Calculated properties

AuLa2Rh in R3m, No. 160; MS-PBEl; atomic volume: 28 A^3/atom